Calculated properties

According to OFR2, BaVNiP2 (I-4m2) (-2% biaxial strain in the (001) plane) has a near-Fermi-level density of states (DOS, window half-width ≈ 0.2 eV) of 0.432 states/eV per atom, a spin polarization near E<sub>F</sub> of 56.75 % and a maximum spin magnetic moment on a single atom of 1.100 μB. According to rVV10, C4H6Cl10Ge4 (P-1) (remark: without LO-TO splitting) has a highest optical phonon frequency at Γ of 3017 1/cm. According to B3LYP, BaAgPO4 (I-4) has a calculated energy band gap of 4.46 eV. At the r2SCAN-L level, TaTiV2Pd12 (I4/mmm) (remark: doubtful: the average over energy may be far from the value at the Fermi level itself, and can even change the other way) shows a spin polarization near E<sub>F</sub> of 67.74 %. According to DD-RSH-CAM, SnS2O8 (C2/m) (at 3 GPa) has a calculated smallest direct gap of 7.172 eV. According to DFT (PBEsol), MnB<sub>4</sub> (Immm) (-1.2% (100) biaxial strain) has a total magnetic moment per atom of 0.11 μB/atom. At the r2SCAN+D3(BJ) level, VPt<sub>2</sub>S<sub>2</sub>Se<sub>4</sub> (P3m1) (ferromagnetic (10-10) sheets with alternating magnetization) shows a near-Fermi-level density of states (DOS, window half-width ≈ 0.4 eV) of 0.317 states/eV per atom, a maximum spin magnetic moment on a single atom of 1.427 μB and a ΔE with respect to the FM-initialized state of 45.26 meV per V atom. At the DFT (PBEsol) level, BaSrCdLaTe<sub>4</sub> (P2/m) shows an enthalpy of formation of -1.28 eV per atom. At the vdW-DF level, ZrNbSn2Te8 (Pm) (remark: doubtful: the average over energy may be far from the value at the Fermi level itself, and can even change the other way) shows a near-Fermi-level density of states (DOS, window half-width ≈ 0.4 eV) of 0.481 states/eV per atom. According to vdW-DF2, orthorhombic GeS (+5.4% [100]/[010] shear strain) has a conduction-band effective mass of 0.42 m0. According to DFT (PBEsol), MnFeSn (Pnma) (-1.2% (001) biaxial strain) has a volume of 14.3 Å^3/atom. At the MACE-MPA-0 (machine-learned potential) level, HfZrCoSi<sub>2</sub> (I-4m2) shows a VRH shear modulus G of 64.49 GPa, an isotropic Young's modulus in the Voigt–Reuss–Hill (VRH) scheme of 170.5 GPa, an elastic stiffness coefficient c<sub>11</sub> of 209.5 GPa, an elastic stiffness coefficient c<sub>12</sub> of 137.4 GPa, an elastic stiffness coefficient c<sub>13</sub> of 115.6 GPa and an elastic stiffness coefficient c<sub>33</sub> of 286.4 GPa.